{"compound": "ordered In₀.₇₅Ga₀.₂₅N", "space_group": "#8", "system": "(31-3) surface", "method": "r²SCAN+rVV10", "surface energy [J/m2]": 1.7}
{"compound": "Zr₇Mg₂C₃N₆", "space_group": "#162", "system": "(2-1-12) surface", "method": "GGA-PBEsol", "surface energy [J/m2]": 1.5}
{"compound": "Os₂Ti₄O", "space_group": "#227", "system": "(210) surface", "method": "r²SCAN", "surface energy [J/m2]": 2.5}
{"compound": "Ga₂SrS₄", "space_group": "#70", "system": "(110) surface", "method": "r²SCAN", "surface energy [J/m2]": 0.5}
{"compound": "HfTi2Mo3C6", "space_group": "P63/mcm", "system": "(11-20) surface", "method": "r²SCAN", "surface energy [J/m2]": 2.9}
{"compound": "Na10LiAl11O22", "space_group": "Cm", "system": "(021) surface", "method": "r²SCAN", "surface energy [J/m2]": 1.4}
{"compound": "As₂Se₂S", "space_group": "#12", "system": "(101) surface", "method": "r²SCAN+rVV10", "surface energy [J/m2]": 0.2}
{"compound": "PtRu", "space_group": "#123", "system": "(103) surface", "method": "r²SCAN", "surface energy [J/m2]": 2.4}
{"compound": "ordered CoAs₀.₅P₁.₅", "space_group": "#4", "system": "(001) surface, spin-restricted", "method": "r²SCAN", "remark": "may be polar", "surface energy [J/m2]": 1.4}
{"compound": "ecandrewsite (TiZnO₃)", "system": "(10-17) surface", "method": "r²SCAN", "surface energy [J/m2]": 0.8}
{"compound": "CdAl2SnAs4", "space_group": "I-4", "system": "(102) surface", "method": "r²SCAN", "surface energy [J/m2]": 0.7}
{"compound": "Tl₂Te", "space_group": "#164", "system": "(0001) surface", "method": "r²SCAN+rVV10", "surface energy [J/m2]": 0.2}
{"compound": "V₂Ba₄O₈Te", "space_group": "#122", "system": "(001) surface", "method": "r²SCAN", "remark": "perhaps lowered by a distortion", "surface energy [J/m2]": 0.5}
{"compound": "K2NiF4-type ZrSr₂O₄", "system": "(110) surface", "method": "r²SCAN", "surface energy [J/m2]": 1.0}
{"compound": "Nb₇Ag₂O₁₉", "space_group": "#5", "system": "(001) surface", "method": "r²SCAN", "surface energy [J/m2]": 1.1}
{"compound": "InAlO3", "space_group": "Pna21", "system": "(011) surface", "method": "r²SCAN", "surface energy [J/m2]": 1.1}
{"compound": "scheelite-type LuVO4", "space_group": "I41/a", "system": "(001) surface", "method": "r²SCAN", "surface energy [J/m2]": 0.9}
{"compound": "Ga₃CuLu₂", "space_group": "#156", "system": "(10-12) surface", "method": "r²SCAN", "surface energy [J/m2]": 1.4}
{"compound": "AlZn₁₆Cd₁₅PTe₃₁", "space_group": "#1", "system": "(110) surface", "method": "r²SCAN", "surface energy [J/m2]": 0.3}
{"compound": "Cu₁₃O₇", "space_group": "#15", "system": "(100) surface", "method": "r²SCAN+U+rVV10", "surface energy [J/m2]": 0.7}
{"compound": "In₂ScTl₃Se₆", "space_group": "#12", "system": "(131) surface", "method": "r²SCAN+rVV10", "surface energy [J/m2]": 0.4}
{"compound": "CuTbSeS", "space_group": "#14", "system": "(100) surface", "method": "r²SCAN", "surface energy [J/m2]": 0.8}
{"compound": "MgPt3Sn5", "space_group": "Imm2", "system": "(051) surface", "method": "r²SCAN", "surface energy [J/m2]": 0.8}
{"compound": "LaNi2Ru3", "space_group": "P6/mmm", "system": "(21-31) surface", "method": "r²SCAN", "surface energy [J/m2]": 2.0}
{"compound": "ordered Hf₁.₅Zr₂.₅N", "space_group": "#72", "system": "(110) surface", "method": "r²SCAN", "surface energy [J/m2]": 1.8}
{"compound": "SnPtRh₂", "space_group": "#166", "system": "(0001) surface", "method": "r²SCAN", "surface energy [J/m2]": 1.3}
{"compound": "Zn₄Li₆Si₃O₁₃", "space_group": "#173", "system": "(21-30) surface", "method": "r²SCAN", "surface energy [J/m2]": 0.9}
{"compound": "Cd₂PmF₇", "space_group": "#87", "system": "(112) surface", "method": "r²SCAN+rVV10", "surface energy [J/m2]": 0.8}
{"compound": "6H-SiC", "system": "(10-12) surface", "method": "r²SCAN", "remark": "may be polar", "surface energy [J/m2]": 3.6, "experiment": "SiC (hexagonal, P63mc): mean surface energy 3 J/m²"}
{"compound": "SiP₂O₇NH₃", "space_group": "#143", "system": "(11-21) surface", "method": "r²SCAN+rVV10", "surface energy [J/m2]": 1.0}
{"compound": "CoMo₃Ti₄", "space_group": "#166", "system": "(10-17) surface", "method": "r²SCAN", "surface energy [J/m2]": 2.3}
{"compound": "CdMg₄Na₃OF₁₁", "space_group": "#6", "system": "(10-1) surface", "method": "r²SCAN+rVV10", "surface energy [J/m2]": 0.8}